DD-RSH-CAM gives an interstitial potassium atom (K_i) in tetragonal BaTiO3 (remark: the perfect host is probably unstable at 0 K) a dNN(K–O) at q = +1 of 2.25 Å and a dNN(K–O) at q = 0 of 2.23 Å.
r2SCAN+rVV10 gives silver adatom on free-standing single-layer 1T-HfS2 a most stable charge state for EF at midgap of 1 e.